Calculations on a Zn atom (with a share of the trapped electrons; neighbours O at 1.87 and 1.93 Å; nearest metal In at 2.57 Å; 2.35 Å from the defect) at an O vacancy (charge 0; the missing O was bonded to 1 In, 1 Ga and 2 Zn; nearest metals Zn at 2.1 Å, Ga at 2.2 Å, In at 2.3 Å, Zn at 2.4 Å and Zn at 3.0 Å) in amorphous InGaZnO4 of low density (4.75 g/cm³) with r²SCAN (remark: a learned potential made the glass) yield a change in atomic-sphere s occupancy Δns (same atom, with the defect minus without) of 0.09.